DFT results

TlSbPBr(112̄0) (R3m, #160), 6.0 Å slab by PBEsol => surface energy σ 0.35 J/m²
tungsten molybdenum aluminum nitride (WMo₂AlN₄) (Cm, #8), (010) face, 6.2 Å slab by PET-OMAD-S (machine-learned potential) => surface energy σ 1.43 J/m²